First-principles data

formula; symmetry; case; functional; remark; result; measured
Ge2 Os3 Sc3 Si1; P-62m, #189; -; Meep, on r²SCAN; -; "WGP extinction ratio at 365 nm 49.4 dB; TM transmittance of the wire-grid polarizer at 365 nm 60 %"; -
Ge1 Hf2 O12 Ti3; P-1, #2; -; DFT (r2SCAN); -; bulk modulus K 201 GPa; -
Hf2 Re1 Zr6; R-3, #148; spin polarization neglected; DFT (r2SCAN); -; E_f -0.06 eV atom⁻¹; -
Cl2 Se2 Zn3; P-4m2, #115; -; hybrid DFT (HSE06); -; E_f -1.06 eV atom⁻¹; -
Mg3Zr4N7; Cmmm; -; r²SCAN+rVV10, for the best-conducting or the mean polarisation; -; ħω_p of the lowest plasmon (most conductive polarisation or polarisation average) 1.42 eV; -
Mg1 Ni1 P1; F-43m, #216; -; DFT (r2SCAN); -; "G-modulus 41.2 GPa; Young's modulus 111 GPa"; -
γ′-V2O5; Pnma, #62; temperature: 300; Boltzmann equation in the hybrid HSE06; relaxed again to an a axis 9% longer than its try's; "average lattice thermal conductivity at room temperature from the Boltzmann transport equation (HSE06) 1.48 W/mK; lowest principal lattice thermal conductivity (LTC) at room temperature from an HSE06 phonon BTE calculation 0.90 W/mK; HSE06 Boltzmann-transport lattice thermal conductivity anisotropy (highest/lowest direction) at room temperature 2.73; mean relative phonon linewidth at room temperature (BTE, HSE06) 6.80 %; coherence fraction κ_C/κ_L at room temperature (HSE06, BTE) 42.41 %"; V2O5 (Pmmn): thermal conductivity 4.4 W/(m K) (298 K)
Cl4 Cs2 I2 Pd1; I4/mmm, #139; -; phonons at Γ and the response to a field (r²SCAN+rVV10); -; "total (electronic + ionic) dielectric constant passed to AMSET 17.8; effective polar phonon frequency in energy units 11 meV"; -
Fe1 La2 N2; I4/mmm, #139; -; DFT (r2SCAN); -; volume per atom 17.6 Å^3/atom; -
Ba2 Ge3 Hf2 O12; I41/acd, #142; -; DFT (r2SCAN); -; bulk modulus K 123 GPa; -
N2 Th3; P-3m1, #164; -; DFT (r2SCAN); -; "density 11.72 g cm⁻³; cohesive energy 6.81 eV atom⁻¹; total DOS at the Fermi energy 0.709 per eV per atom"; -
C1 Hf2 N4; P-3m1, #164; -; DFT (r2SCAN); without LO-TO splitting; highest Γ-point phonon frequency 2112 cm⁻¹; -